Simulation summary

According to r2SCAN, α-Ta₃P has a G of 96.6 GPa, a Young's modulus E of 254 GPa, a Poisson ratio of 0.32, a theoretical density of 14.7 g/cm3, a modulus of hydrostatic compression of 230 GPa and an A^U of 0.52. Experimentally, Ta3P (P42/n) has a density of 14.746 g/cm³ (X-ray).

At the r2SCAN level, Sc8NiGa3 (P63mc) shows an EFG V_zz (Ni) of 2.51 ×10²¹ V/m², a nickel electric field gradient (EFG) asymmetry parameter of 0.00, a modulus of the nickel nuclear quadrupole coupling e²Qq/h of 9.81 MHz, a highest NQR transition frequency for Ni of 4.91 MHz, an EFG V_zz (Ga) of 3.34 ×10²¹ V/m² and a gallium electric field gradient (EFG) asymmetry parameter of 0.68.

According to r2SCAN+rVV10, ordered Zr₀.₅Ti₀.₅S₂ (P-3m1) has a mean atomic volume of 21.1 Å^3/atom.

At the r2SCAN level, Pt₃Zr₇ (P6₃mc) shows a bulk resistivity times mean free path along the axis where the product is largest of 33.3 ×10⁻¹⁶ Ω m².

According to r2SCAN, FeTlS₂ (C2/m) has a splitting between the top valence band and the next same-spin band of 0.06 eV.

According to r2SCAN, Y8Sn5Ge (I-4) has a bulk resistivity times mean free path along the axis where the product is largest of 373 ×10⁻¹⁶ Ω m².

At the HSE06 level, CuCo2F9 (C2) shows a computed band gap of 3.02 eV.

According to r2SCAN+rVV10, NbTaAg₆S₈ (P-4m2) has a hydrostatic pressure coefficient of the energy gap of -0.4 meV/GPa, a computed band gap volume deformation potential of 0.01 eV and a modulus of hydrostatic compression of 26.2 GPa.

According to r2SCAN, AuY₂Ge (Amm2) has a real part of the dielectric constant at a wavelength of 633 nm of 3.4 and an ε_2 at 633 nm of 20.

According to r2SCAN, SnGa₆In₂ (P-3m1) has an unscreened intraband plasma energy of 6.73 eV, a lowest principal unscreened plasma frequency of 6.17 eV, a position of the lowest plasmon resonance of 12.80 eV, a localized surface plasmon resonance quality factor −ε_1/ε_2 at 633 nm of 1.6, a solar-weighted absorptance of an optically thick sample of 14 % and a T_lum (film thickness 10 nm) of 10 %.

At the r2SCAN+rVV10 level, BiCuPdTe3 (P212121) shows an E_form of -0.22 eV per atom.

According to r2SCAN, FeTa₄Ge₃ (I4/mcm) has a partial DOS of Ta 5d states at E_F per eV and Ta atom of 0.53, a partial DOS of Fe 3d states at E_F per eV and Fe atom of 0.62, a partial DOS of Ge 4s states at E_F per eV and Ge atom of 0.009 and a partial DOS of Ge 4p states at E_F per eV and Ge atom of 0.10.